Calculated properties

Within PET-OMAD-S (machine-learned potential), In3P2Sb [C2221] is found to have a B_0 of 55 GPa.
Within r2SCAN meta-GGA, NbSi4Ti [Amm2] (remark: doubtful: it includes the strain energy of another functional's geometry) is found to have an E_form of -0.5 eV atom⁻¹.
Be5Au [F-43m] was studied in DFT (PBE), where its electronic density of states near the Fermi level (within about 0.2 eV) equals 0.155 states/eV per atom, its polycrystalline shear modulus in the Voigt-Reuss-Hill approximation equals 119.9 GPa, its polycrystalline Young's modulus (Hill) equals 280.5 GPa, its C11 equals 316.6 GPa, its C12 equals 54.45 GPa and its C44 equals 112.9 GPa.
CaLa2Cu2O6 [I4/mmm] was studied in SevenNet-0 (machine-learned potential) (remark: without LO-TO splitting), where its highest phonon wavenumber at q = 0 (without LO–TO splitting) equals 599 cm⁻¹.
Within PET-OMAD-S (machine-learned potential), Ir3Ge7-type Mo3Sb7 (+0.5% uniaxial strain along [111]) is found to have a mean atomic volume of 22 A^3/atom.
BaSrTiZrO6 [F-43m] was studied in DFT (PBE), where its directional harmonic mean hole mass ⟨1/m_h*⟩⁻¹ equals 1.199 m_e.
CdCo6Ge6 [P6/mmm] was studied in rSCAN (remark: doubtful: it includes the strain energy of another functional's geometry), where its E_form equals 0.0 eV atom⁻¹.
Ba2FeO6Te [Fm-3m] was studied in PET-OMat-S (machine-learned potential), where its B_0 equals 111 GPa.
CdSe [P3_221] was studied in GW (G0W0@PBE), where its calculated band gap E_g equals 1.0 eV. Experimentally, CdSe (wurtzite, P63mc) has a band gap of 1.75 eV (300 K).
Within mBJ, AlGa2InO6 [Cm] is found to have an effective mass of electrons of 0.36 m_e.
Within PBE+D3(BJ), ordered Hf0.5Ti0.5Cl3 [P312] (at 3 GPa) is found to have a mean atomic volume of 21 A^3/atom.
Within MACE-MPA-0 (machine-learned potential), CoFeLa2O6 [P-1] (+1.5% uniaxial strain along [100]) is found to have a mean atomic volume of 12 A^3/atom.